{"formula": "a-In-Ga-O (cation ratio In:Ga = 2:1)", "case": "O atom (bonded to 2 In and 1 Ga; 3.65 Å from the defect) at an O vacancy (charge 0; the missing O was bonded to 2 In and 1 Ga; nearest metals In at 1.9 Å, In at 2.1 Å, Ga at 2.2 Å, In at 3.6 Å and In at 3.6 Å)", "xc": "r²SCAN", "remark": "such values missed their lab check; a learned potential made the glass; it may ionize in a larger cell", "quadrupole coupling C_Q of ¹⁷O [MHz]": 4.42, "field-gradient asymmetry η": 0.79}
{"formula": "an As dangling bond (backed by two Ga and one As) near the interface of Al2O3 on As-terminated GaAs(001)", "case": "1.6 Å into the GaAs from interface 2, the lower As-terminated (001) face of GaAs against Al2O3, total charge 0, reaction: As-H → H in one of that atom's back bonds", "xc": "r²SCAN", "remark": "one path at one site in one model; the bonds that change differ from those named; the reactants have a lower arrangement; only H's modes are counted; not checked against measurements", "zero-point correction to the forward barrier (with hydrogen) [eV]": -0.074, "zero-point correction to the forward barrier (with deuterium) [eV]": -0.053, "zero-point correction to the reverse barrier (with hydrogen) [eV]": -0.085, "zero-point correction to the reverse barrier (with deuterium) [eV]": -0.060, "zero-point correction to the reaction energy (with hydrogen) [eV]": 0.011, "zero-point correction to the reaction energy (with deuterium) [eV]": 0.008}
{"formula": "α-Al2O3(0001) (hydroxylated, bridging OH: 15.3 nm⁻²)", "case": "band of the antisymmetric Ru-C stretch of CH bonded to two C and Ru (2 modes per cell) at the reacting site after the step O-H* + RuCp2 → O-Ru(C5H5)* + CpH, 1.4 nm² cell", "xc": "GGA-PBEsol", "remark": "not checked against measurements; the product may have lower forms; less sure, as it couples to atoms that were held; rough, from few k-points", "infrared intensity (per cell, summed over both in-plane directions) [km/mol]": 22}
{"formula": "rock-salt Zn0.67Mg0.33O with 8.33% In substitution and 4.17% compensating cation vacancies (both per cation site)", "case": "stress-free, one quasi-random Zn26Mg16In4O48 cell", "xc": "HSE06 on r2SCAN+rVV10 geometries", "remark": "the same calculation in r2SCAN+rVV10 missed its lab check", "energy relative to the wurtzite phase [meV per formula unit]": 46.4}